stack of SiO2 on Si(001) (model 3), interface-2; r²SCAN (remark: one small model of the interface; the same calculation in HSE06 missed its lab check); valence band offset (VBM of Si less that of amorphous SiO2): 3.55 eV; conduction band offset (CBM of amorphous SiO2 less that of Si): 2.06 eV
a stack of Al2O3 on Si(001), interface 1, the upper (001) face of Si against Al2O3; HISS (remark: one small model of the interface; the same calculation in HSE06 missed its lab check); valence band offset (VBM of Si less that of amorphous Al2O3): 2.62 eV; conduction band offset (CBM of amorphous Al2O3 less that of Si): 2.48 eV
stack of HfO2/SiO2 on Si(001) (model 2), interface 1, the upper (001) face of Si against SiO2; r²SCAN (remark: one small model of the interface; the same calculation in HSE06 missed its lab check); valence band offset (VBM of Si less that of amorphous SiO2): 3.35 eV; conduction band offset (CBM of amorphous SiO2 less that of Si): 2.26 eV
stack of pseudomorphic Ge on Si(001), interface-2; HISS (remark: the same calculation in HSE06 missed its lab check); valence band offset (VBM of Ge less that of Si): 1.03 eV
stack of Al2O3 on As-terminated In0.5Ga0.5As(001), interface 1, the upper As-terminated (001) face of In0.5Ga0.5As against Al2O3; TASK (remark: one small model of the interface; the alloy is an ordered stand-in; the same calculation in HSE06 missed its lab check); valence band offset (VBM of In0.5Ga0.5As less that of amorphous Al2O3): 3.77 eV; conduction band offset (CBM of amorphous Al2O3 less that of In0.5Ga0.5As): 1.52 eV
a stack of SiO2 on the polar faces of 4H-SiC (model 4), interface 1, the Si face, (0001), of 4H-SiC against SiO2; r²SCAN (remark: one small model of the interface; the same calculation in HSE06 missed its lab check); valence band offset (VBM of 4H-SiC less that of amorphous SiO2): 2.11 eV; conduction band offset (CBM of amorphous SiO2 less that of 4H-SiC): 1.65 eV